Computed values

Formula & System & Functional & Remark & Initial-state chemical shift of the O 1s binding energy from its mean in the defect-free film [eV] & Defect-induced initial-state shift in the O 1s binding energy of the same atom [eV] \\
\hline
amorphous form of InGaZnO$_4$ & O atom (bonded to 1 In, 1 Ga and 2 Zn; 2.76 Å from the defect) at an O vacancy (charge +2; the missing O was bonded to 1 In, 2 Ga and 1 Zn; nearest metals In at 2.3 Å, Zn at 2.3 Å, Ga at 2.4 Å, Ga at 2.7 Å and Ga at 2.9 Å) & r²SCAN & not checked against measurements; a learned potential made the glass; includes a lasting rearrangement of the glass; without the cell's charged background, about 0.2 eV higher per unit of positive charge; with the core hole its sign may differ & 0.38 & 0.43 \\